[DFT (r2SCAN)] MnBiO4 (space group Cmmm): electronic DOS in a window of about ±0.4 eV centered on the Fermi energy = 0.204 states/eV per atom, spin polarisation in the vicinity of the Fermi level = 25.44 %, maximum spin magnetic moment on a single atom = 3.095 μB
[DFT (r2SCAN)] La2IrAg (space group R-3m), (10-10) surface, 12.1 Å film: electronic DOS in a window of about ±0.2 eV centered on the Fermi energy = 0.717 states/eV per atom
[HSEsol] CaMnF6 (space group C2/m), (100) surface, 3.9 Å film: ionization energy = 9.9 eV
[DFT (r2SCAN)] WCr3Al2C2 (space group P3m1), (11-20) surface, 4.3 Å film: magnetic moment per atom = 0.7 μB per atom
[DFT (PBEsol)] Be2Zn2Te3Se (space group Pm): cell volume per atom = 24 Å^3/atom
[HSE06+D3(BJ)] TiMo3S4Se4 (space group P3m1), Br substituting for S (site 1 of 4), 1 in 16: substitutional energy = 1.6 eV
[DD-r2SCANH] ScAlNb2O8 (space group No. 8): theoretical largest gap near EF = 5.998 eV, theoretical HOMO-LUMO energy gap ΔEHL = 5.998 eV
[vdW-DF2] CaZn2 (space group No. 194), point defect Vac_Zn[0] (12-fold site), supercell of 36 atoms, under zinc-rich conditions (remark: doubtful: it includes the strain energy of another functional's geometry): E_f = 1.3 eV
[hybrid DFT (HSE06)] K2NaScF6 (space group No. 87): a-axis lattice constant = 5.983 Å, c = 8.596 Å, ρ = 2.807 g/cm³, nearest-neighbor distance averaged over all atoms = 2.191 Å, shortest interatomic contact = 2.013 Å
[DFT (PBEsol)] Mg2CdHgSe4 (space group Cm): directionally averaged hole effective mass (harmonic mean) = 0.272 m0, modulus of rigidity (Hill average) = 14.72 GPa, VRH Young's modulus = 40.15 GPa, polycrystalline Poisson's ratio ν (Hill average) = 0.364, vL (polycrystal) = 3.649 km s⁻¹
[DFT (PBEsol)] Ag4In19Pb (space group No. 8): electronic DOS in a window of about ±0.4 eV centered on the Fermi energy = 0.419 states/eV per atom
[hybrid DFT (HSE06)] Ti2RhC (space group No. 166), point defect B_C, site fraction 1/7: substitutional energy = 1.4 eV
[DFT (r2SCAN)] Ti4GaSn (space group No. 187): electronic DOS in a window of about ±0.4 eV centered on the Fermi energy = 0.881 states/eV per atom
[r2SCAN+rVV10] Pt3In2 (space group P63/mmc), Re substituting for Pt, 1 in 24: electronic DOS in a window of about ±0.4 eV centered on the Fermi energy = 0.291 states/eV per atom
[HISS] Ag4CuIn3 (space group No. 156), point defect Vac_Cu[0], supercell size: 32 atoms (remark: doubtful): electronic DOS in a window of about ±0.4 eV centered on the Fermi energy = 0.242 states/eV per atom
[DFT (PBEsol)] CuNbO3 (space group No. 2), (010) face, t_film = 9.0 Å: E_surf = 0.7 J/m²